formula & symmetry & case & method & remark & density of electronic states g(E) within roughly 0.2 eV on either side of the Fermi level [states/eV per atom] \\
\hline
orthorhombic FeTe$_{2}$(010) surface & - & 18.5 Å thick layer & GGA-PBEsol & doubtful & 0.578 \\
cubic ZrN(110) surface & - & 6.4 Å thick layer & DFT-LDA & - & 0.433 \\
MgSn & - & (100) film, about 11 Å thick (on the ordered crystal's own axes), with Ca for the outermost Mg & DFT-LDA & doubtful & 0.521 \\
NbWS4 & Pm & - & optB88-vdW & - & 0.453 \\
ZrSe3 & P21/m & sheet, 2 layers & optB86b-vdW & doubtful & 0.100 \\
NiCoSi$_{4}$(110) surface & I4$_{1}$/amd & 7.6 Å thick layer & rev-vdW-DF2 & - & 0.379 \\
AlCo$_{2}$Ta(110) surface & P4/mmm & 9.8 Å thick layer & GGA-PBEsol & - & 0.922 \\
PdYGe(110) surface & F$\bar{4}$3m & 9.1 Å thick layer & r²SCAN & doubtful & 0.409 \\
Ni$_{2}$HfSi$_{2}$(100) surface & I4/mmm & 5.6 Å thick layer & r²SCAN & - & 0.681 \\
NbTiO$_{4}$(100) surface & I$\bar{4}$m2 & 3.9 Å thick layer & r²SCAN & - & 0.388 \\
HfIr3 & - & (111) film, about 9 Å thick, with Ta for the outermost Hf & DFT-LDA & - & 1.027 \\
SrLaI4 & - & (001) film, about 9 Å thick, with Se for the outermost I & GGA-PBE & doubtful & 0.318 \\
PtRh(11$\bar{2}$0) surface & R$\bar{3}$m & 5.5 Å thick layer & GGA-PBEsol & - & 2.017 \\
NiSi & - & (001) film, around 8 angstroms thick, outermost silicon swapped out for aluminum & GGA-PBEsol & doubtful & 0.406 \\
BiIn(001) surface & P4/nmm & 19.6 Å thick layer & GGA-PBE & doubtful & 0.334 \\
CrPAs(100) surface & C2/m & 14.6 Å thick layer & GGA-PBEsol & doubtful & 0.489 \\